PET-MAD-S 1.6 (machine-learned potential) run on CaBa2Na3P2As (Amm2, no. 38) finished: ΔH_f = -1.0 eV/atom
optPBE-vdW run on Be2ZnCdTe4 (Pm) finished: ΔH_f = -0.4 eV/atom